Crystal  System  Theory  Remark  Defect level (+2/0) above E_V of 4H-SiC [eV]
O vacancy near the (11-20)-oriented 4H-SiC/SiO2 interface  a-SiO2 side, 3.9 Å from interface 1, site with 2 Si nearest neighbors  HISS  one site in one model; one charge is only metastable; not converged with the cell's size; the same calculation in HSE06 missed its lab check  -0.09